Simulation summary

Q: What does PBE give for trigonal GeSi₄Sn [P3m1, No. 156]?
A: The V/N is 23.3 Å³ per atom.